Simulation summary

We ran HSE06 hybrid DFT on As substituting for Si (next to 3 Hf and 6 Pt) in Hf3Pt4Si4 (C2/m) (1 in 12) and found that its density of states within about 0.4 eV of the Fermi energy is 0.233 states/eV per atom. When gold-site iron (FeAu) in AuNi3O (Pm-3m, #221) (1/7 substitution) is calculated with r2SCAN meta-GGA, the density of states within about 0.4 eV of the Fermi energy is 0.853 states/eV per atom, the spin polarization ratio near the Fermi energy is -19.23 %, the net spin magnetisation per cell is 5.841 Bohr magnetons and the max. atomic spin moment ms is 3.421 Bohr magnetons. We ran HSE03 on the neutral nitrogen self-interstitial (N_i) in Ta5HfN6 (P-3m1, #164) (48-atom simulation cell) and found that its density of states within about 0.4 eV of the Fermi energy is 0.246 states/eV per atom. We ran DFT (PBEsol) on TiV2Ru (F-43m) and found that its density of states within about 0.4 eV of the Fermi energy is 1.136 states/eV per atom. We ran rMS-RPBEl on In5CoHf (P4/mmm, #123) and found that its density of states within about 0.4 eV of the Fermi energy is 0.471 states/eV per atom. We ran DFT-LDA on W substituting for Ta in TaS2 (R-3m) (1 in 8) and found that its density of states within about 0.4 eV of the Fermi energy is 0.468 states/eV per atom. We ran r2SCAN meta-GGA on PtPd2 (P-1, #2) and found that its density of states within about 0.4 eV of the Fermi energy is 1.608 states/eV per atom. We ran OFR2 on Cu3Ni3Ti2 (R32, #155) and found that its density of states within about 0.4 eV of the Fermi energy is 0.462 states/eV per atom.